Mo [Im-3m], free-standing 0.95 nm thick (100) film, 6 atomic layers, 300 K, current along [001]
functional: PBEsol + non-self-consistent spin-orbit coupling on rescaled r²SCAN geometries
remark: not checked against measurements
ballistic electrical conductance per unit transverse length: 11.6 G₀/nm
area-normalized ballistic conductance: 0.957 ×10¹⁵ S/m²
ballistic conductance per unit area normalised by its bulk value: 0.739
bulk-normalized conductivity (CRTA, same τ as bulk): 0.394

gas-phase reaction B(OiPr)3 + H2O → B(OH)(OiPr)2 + iPrOH
functional: ωB97M(2)//PBE0-D3(BJ)
remark: not checked against measurements
reaction enthalpy ΔHr at T = 298 K: 8.6 kJ/mol

amorphous phase of In-Ga-Zn-O with 2:2:1 cation stoichiometry, Ga atom (bonded to 4 O; 3.56 Å from the defect) at interstitial H (charge -1; as H on metal; nearest metals In at 1.8 Å, In at 2.0 Å, Ga at 2.8 Å, In at 3.1 Å and Zn at 3.2 Å)
functional: HSE06 on r²SCAN geometries
remark: such values missed their lab check; a learned potential made the glass; usually not the lowest form at this charge
NQCC C_Q for Ga-71: 29.5 MHz

beta-trisilicon tetranitride, Al_Si–C_N complex, charge +1, spin 1/2, on the N site with 3 Si at a mean 1.73 Å, about C1 symmetry, nucleus: N with 2 Si at 1.71 Å and 1 Al at 1.79 Å, 3.07 Å from the atom with the most spin
functional: PBEsol on HSE06 geometries
a_iso(¹⁴N): 8.62 MHz
dipolar hyperfine coupling T of ¹⁴N (A∥ = A_iso + 2T): 3.61 MHz
CQ(¹⁴N): -1.40 MHz
Voronoi spin population of the atom: 0.072 electrons